First-principles data

Calculations on vanadium (V, which isn't a vacancy) on La's site in hexagonal La2O3 (P-3m1) (charge +1, spin 1/2, about Cs symmetry, nucleus: La with 7 O at 2.36 to 2.64 Å, 4.0 Å from the atom with the most spin, mean of 2 alike) with PBEsol on HSE06 geometries (remark: hardly checked against measurements for such a metal; the isotropic part lacks core polarization) yield an isotropic hyperfine constant a_iso of ¹³⁹La of -1.18 MHz and a lanthanum-139 axial hyperfine parameter b (with A∥ = a + 2b) of -0.39 MHz.